Computed values

vacancy of Mo in free-standing monolayer MoS2 (2H) under 2% biaxial compression
functional: HSE06 hybrid DFT
remark: not checked against measurements
neutral-state formation energy with body-centred cubic molybdenum as the reference phase: 8.22 eV
E$_{form}$ of the neutral defect, Mo-rich: 8.22 eV
E$_{form}$ of the neutral defect, S-rich: 5.34 eV

Sc_W point defect in suspended monolayer 2H-WSe$_{2}$
functional: r²SCAN+rVV10
remark: a lower bound, as the guest's own compounds aren't counted; not checked against measurements
formation enthalpy of the neutral defect, ΔH$_{f}$(q = 0), W-rich, Sc chemical potential set by hcp Sc: -0.70 eV
formation enthalpy of the neutral defect, ΔH$_{f}$(q = 0), Se-rich, Sc chemical potential set by hcp Sc: -2.32 eV

molybdenum atom replacing tungsten next to a missing sulfur atom in a free-standing 2H-WS$_{2}$ monolayer
functional: HSE06 hybrid DFT
remark: not checked against measurements
formation energy when neutral (from bcc Mo, bcc W and α-S): 2.86 eV